r2SCAN+rVV10 run on non-crystalline SiO2, one CH4 molecule, saddle-point configuration at one amorphous cell's Si9O9 ring bottleneck, nearest atom 2.05 Å from the center in the gas-free matrix, minimum penetrant–matrix distance H–O 1.96 Å (remark: a learned potential made the glass) finished: harmonic wavenumber of the guest with the glass held still (7th highest mode) = 1360 cm-1, harmonic wavenumber of the guest with the glass held still (8th highest mode) = 1340 cm-1, harmonic wavenumber of the guest with the glass held still (9th highest mode) = 1320 cm-1, harmonic wavenumber of the guest with the glass held still (10th highest mode) = 450 cm-1, harmonic wavenumber of the guest with the glass held still (11th highest mode) = 430 cm-1, harmonic wavenumber of the guest with the glass held still (12th highest mode) = 370 cm-1
r2SCAN+rVV10 run on hydrogen-free silicon oxycarbide glass with 9 atomic percent carbon (simulated as Si42C10O64), one NH3 molecule, at the bottleneck of one simulation cell, within a ring of 9 Si and 9 O, centered 2.39 Å from the nearest atom of the unperturbed glass, shortest contact H···O 2.17 Å (remark: the glass is a bond-switching model; for the intact gas, which may also react with the glass) finished: length of the hop over the barrier = 3.2 Å, largest net move of an atom of the glass in the hop over the barrier = 0.4 Å, barrier of that single hop from its shallower side (at coarser settings) = 0.08 eV, barrier of that single hop from its deeper side (at coarser settings) = 0.40 eV
r2SCAN-D4/SMD//B3LYP-D4 run on the aqueous cleavage of the Si-Si bond of Si(SiH3)2(OH)-SiH3 (a cluster model of silicon) by F⁻ with NH4⁺, 3 further explicit waters, etchant at 1 mol/L, its parts already together, an alternative to the lowest path found, direct path with no adduct (remark: this method missed its lab check; rough, as a constrained structure stands in for a saddle) finished: Gibbs energy barrier at 25 °C (largest rise from the reactants or any minimum reached first) = 84.4 kJ/mol
ωB97X-D3(BJ) run on gaseous GaFBr, name: bromofluorogallium finished: Ga-F distance = 1.762 Å, Ga-Br distance = 2.299 Å, Br-Ga-F angle = 118 degrees